Calculated properties

r2SCAN with semicore states gives an O atom (bonded to 3 Ga at 1.83 to 1.89 Å) in a-InGaZnO4 cooled at a rate of 270 × 10¹² K/s (defect-free, quenched sample 5) (remark: such values missed their lab check; a learned potential made the glass) a quadrupole coupling C_Q of ¹⁷O of 5.51 MHz.
PBEsol ΔSCF on r2SCAN+rVV10 geometries gives a C atom (in C8H11O2Si; bonded to 2 C and Si) of reacted SiPh(OMe)3 (split into C8H11O2Si (on O) and CH3O (on Si)) on amorphous SiO2 after drying, with 1.4 free OH/nm² and exposed, strained Si centers (coverage 0.69 per nm²) (remark: its lab check passed, but had no case like this; one small patch, and a learned potential made the glass; the surface is metastable, as it has a lower form; other products may be lower) a core-level C 1s binding energy (from the vacuum level of the adsorbate-free surface, calibrated to one measured line) of 289.20 eV.